Simulation summary

With r2SCAN meta-GGA, we obtain for LuGa$_{11}$Si$_{36}$C$_{36}$N$_{12}$ (No. 8) a ρ$_{calc}$ of 4.16 g cm⁻³, an energy above the convex hull of competing phases of 68 meV atom⁻¹ and an E$_{coh}$ of 5.97 eV per atom.
Calculations on BaSr7Ti8O24 (Pm-3m) with r2SCAN meta-GGA yield a ρ$_{calc}$ of 5.24 g cm⁻³, an energy above the convex hull of competing phases of 3 meV atom⁻¹ and an E$_{coh}$ of 6.45 eV per atom.
Calculations on MgZr$_4$N$_5$ (No. 87) with GGA-PBEsol yield a ρ$_{calc}$ of 6.61 g cm⁻³, an energy above the convex hull of competing phases of 8 meV atom⁻¹ and a Fermi-level density of states of 0.21 per eV per atom.
With r2SCAN meta-GGA, we obtain for YNi$_4$In$_6$ (No. 121) a ρ$_{calc}$ of 8.04 g cm⁻³, an energy above the convex hull of competing phases of -5 meV atom⁻¹, an E$_{coh}$ of 3.71 eV per atom and a Fermi-level density of states of 0.28 per eV per atom.
With r2SCAN meta-GGA, we obtain for Ti2AlGe3 (Amm2) a ρ$_{calc}$ of 5.92 g cm⁻³, an E$_{coh}$ of 4.51 eV per atom and a Fermi-level density of states of 0.354 per eV per atom.
With r2SCAN meta-GGA, we obtain for SrNi$_2$Ga$_2$ (No. 70) a ρ$_{calc}$ of 6.14 g cm⁻³, an energy above the convex hull of competing phases of 30 meV atom⁻¹, an E$_{coh}$ of 3.76 eV per atom and a Fermi-level density of states of 0.52 per eV per atom.
Calculations on Mg$_2$AuGa (No. 225) with r2SCAN meta-GGA yield a ρ$_{calc}$ of 7.32 g cm⁻³, an E$_{coh}$ of 2.78 eV per atom and a Fermi-level density of states of 0.31 per eV per atom.
With r2SCAN meta-GGA, we obtain for NdRh2As (Cmcm) a ρ$_{calc}$ of 9.33 g cm⁻³, an energy above the convex hull of competing phases of -17 meV atom⁻¹ and a Fermi-level density of states of 0.47 per eV per atom.